According to HSE06 (relaxed in HSE06), O_i in a melt-quenched a-InGaZnO4 model, dT/dt = -270 K/ps during the quench (O_a–O_b peroxo species when q = 0, r(O_a–Zn) = 1.94, 1.98 Å, r(O_b–Zn) = 1.93 Å, r(O_b–In) = 2.15 Å) (remark: a learned potential made the glass; not checked against measurements, and a related check on crystals missed; one site in one model) has an effective correlation energy U of -0.08 eV. At the PBEsol on HSE06 geometries level, a P-on-N substitution in aluminium nitride (charge +3, spin 1/2, about C1 symmetry, nucleus: Al with 3 N at 1.83 to 1.85 Å and 1 P at 2.51 Å, 2.51 Å from the atom with the most spin) (remark: a lower, rearranged state exists; the isotropic part lacks core polarization) shows an isotropic ²⁷Al hyperfine coupling a of 6.29 MHz and an axial ²⁷Al hyperfine coupling b (A∥ = a + 2b) of 6.48 MHz.